DFT results

(2×1) phase of Cl-capped Si(001), reaction BH3(g) + Cl* → BH2* + HCl(g) (exchange with a surface group; the two bonds swap partners) at a surface Si atom, 2.36 nm² cell; RPBE//r²SCAN+rVV10 (remark: not checked against measurements); adsorption energy before reaction (negative if bound): 0.11 eV; reaction energy (from the separated reactants to the separated products): 0.62 eV; reaction energy (from the separated reactants to the adsorbed products, before desorption): 0.79 eV; desorption energy of the gaseous product: -0.17 eV
O vacancy near the SiO2/Si0.75Ge0.25(110) interface, with Si0.75Ge0.25 strained to Si, 5.5 Å into the amorphous SiO2 from interface 2, at a site bonded to 2 Si; HSE (remark: one site in one model; this method missed its lab check); isotropic Si-29 hyperfine coupling of the atom with the most spin (charge state +1): -1138.3 MHz
(101) face of alpha-cristobalite SiO2 carrying 4.9 hydroxyls per square nanometre as single silanols, N atom (in a molecule with no bond to the surface; bonded to 2 C and Sn; accepting an H bond from O; one of 3 alike) of intact adsorbed Sn(NMe2)4, coverage 0.61 per nm²; HSE06 ΔSCF on r²SCAN+rVV10 geometries (remark: not checked against measurements); core-level N 1s binding-energy shift (relative to N bonded to 2 C and Sn in gaseous Sn(NMe2)4): 1.21 eV
MoOI3 adsorbed on Mo(110); detailed balance with unit sticking on RPBE//rev-vdW-DF2 (remark: the same calculation in rev-vdW-DF2 missed its lab check on binding energies; some starts fell apart, so it may be short-lived); log10 of the desorption rate constant in s⁻¹ (200 °C): -28.7; log10 of the desorption rate constant in s⁻¹ (300 °C): -20.4; log10 of the desorption rate constant in s⁻¹ (400 °C): -14.5
the reaction IrF* → Ir* + F* on Ir(111) precovered with 3.9 CO per nm², 1.03 nm² cell; rev-vdW-DF2 (remark: this method missed its lab check on clean surfaces' barriers; the top lies below the separated reactants or products); activation barrier from the adsorbed reactant: 1.26 eV; reverse activation barrier from the separately adsorbed products: -0.13 eV; energy of the transition state less that on the clean surface, both relative to the gas: 0.29 eV
reaction between surface-bound AlCl and H that leaves Al and HCl adsorbed on the (111) plane of nickel; RPBE//rev-vdW-DF2 (remark: this method puts whole depositions too far uphill); reaction energy (each species adsorbed separately): 2.42 eV
gas-phase reaction AuCl(C2H4) → AuCl + C2H4; a collision-limit estimate on CCSD(T)//PBE0-D3(BJ) (remark: not checked against measurements); log10 of an upper bound on the high-pressure rate constant in s⁻¹ (200 °C): -4.0; log10 of an upper bound on the high-pressure rate constant in s⁻¹ (300 °C): -0.3; log10 of an upper bound on the high-pressure rate constant in s⁻¹ (400 °C): 2.4
Mo native oxide, modeled as a-MoO3 with 4.1 OH/nm², reaction [C6H6N]* + MoCl5 → Cl* + [C6H6N]MoCl4 at a full inhibitor layer of aniline (bound by aniline + OH* → C6H6N* + H2O; 2.7 per nm²), 1.46 nm² cell, gas at 10 Pa; transition-state theory on optB88-vdW//r²SCAN+rVV10 (remark: not checked against measurements; from a constrained structure, not a true saddle; one patch of a glass that a learned potential made; with estimated vibrations); log10 of the rate constant of the reaction from the adsorbed state in s⁻¹ (400 °C): 1.4